the aqueous reaction HF + [Si(O)(OH)2(OSiH3)]⁻ → SiH3(OH) + [Si(O)F(OH)2]⁻, undissociated molecules at 1 mol/L in pure water, no explicit solvent / DLPNO-CCSD(T)/CBS//B3LYP-D4 plus ωB97M-V/SMD solvation (remark: checked against only a few measurements; the continuum hydrates HF too weakly; continuum solvation is poor at so high a charge) / G(products) − G(reactants) at 25 °C: -41.4 kJ/mol
gas-phase reaction Mn(MeCp)(CO)3 → Mn(MeCp)(CO)2 + CO / r²SCAN-D4//PBE0-D3(BJ) (remark: this method missed its lab check; a ground state's spin is unsure) / ΔH_diss(298 K) of the bond: 240.0 kJ/mol
one Na atom on free-standing monolayer 1H-WS2 with a vacancy of one W and three of its S neighbours (cut from the upper face), where it lands from below / r²SCAN+rVV10 (remark: this method missed its lab check) / z (mid-plane of the sheet = 0): -2.82 Å
Re(0001) with 1.0 O per nm² on its terrace, etch step *ReO + *O → ReO2(g) (the Re is an adatom, and takes O from the terrace), 1.05 nm² cell / transition-state theory on rev-vdW-DF2//r²SCAN+rVV10 (remark: not checked against measurements; the products lie above the transition state) / log10 of the barrier-crossing rate constant in s⁻¹ at 25 °C: 1.9 / log10 of the barrier-crossing rate constant in s⁻¹ at 250 °C: 6.4 / log10 of the barrier-crossing rate constant in s⁻¹ at 600 °C: 8.7
Ga2O3 with an amorphous structure, O atom (bonded to 3 Ga; to 4 Ga without the defect; 2.60 Å from the defect) at an O vacancy (charge 0; the missing O was bonded to 3 Ga; nearest metals Ga at 1.7 Å, Ga at 1.9 Å, Ga at 3.1 Å, Ga at 3.2 Å and Ga at 3.7 Å) / LAK on r²SCAN geometries (remark: such values missed their lab check; a learned potential made the glass; includes a lasting rearrangement of the glass) / nuclear quadrupole coupling constant C_Q of ¹⁷O: 6.19 MHz
gaseous RhCl(CO)2, name: dicarbonylchlororhodium / r²SCAN-D4//ωB97X-D3(BJ) (remark: not checked against measurements) / vertical ionisation energy (VIE): 9.48 eV / adiabatic ionization energy: 9.44 eV / EA_v: 1.83 eV / EA_ad: 2.37 eV / vertical detachment energy (VDE) of the anion: 2.82 eV
amorphous Al2O3 with 7.2 OH per 100 Å² of surface, reaction O-H* + MoCl5 → O-MoCl4* + HCl at a full inhibitor layer of methanethiol (bound by MeSH + OH* → CH3S* + H2O; 4.5 per nm²), less one molecule per cell,, supercell area 1.11 nm², p_gas = 10 Pa / transition-state theory on rev-vdW-DF2//r²SCAN+rVV10 (remark: not checked against measurements; an unconfirmed saddle; one patch of a glass that a learned potential made; the slab has a lower form; with estimated vibrations) / log10 of the rate constant from the adsorbed state in s⁻¹ at 400 °C: -2.0
4H-SiC (P63mc) doped with 7.6×10²⁰ cm⁻³ B (1.56% of the Si sublattice), ordered array of neutral impurities on hexagonal (h) sites, 4 nearest-neighbor C, pure host's r2SCAN lattice, local symmetry 3m, spin-orbit coupling neglected / HSE06 on r²SCAN geometries (remark: not checked against measurements; another form is close in energy, and other methods may prefer it) / dopant scattering strength for holes 0.14 eV from the band edge at scattering vector 0.59 Å⁻¹, as rms matrix element times cell volume: 90 eV Å³